Calculations on Mg3ZnSe2S2 (Cmmm) with DFT-r2SCAN (remark: doubtful: it includes the strain energy of another functional's geometry) yield a ΔE_mix vs. Cmmm Mg3ZnS4 and Cmmm Mg3ZnSe4 of 25.24 meV/atom.
Calculations on Mg3ZnSeS3 (#38) with WC (remark: doubtful: it includes the strain energy of another functional's geometry) yield a ΔE_mix vs. Cmmm Mg3ZnS4 and Cmmm Mg3ZnSe4 of 15.59 meV/atom.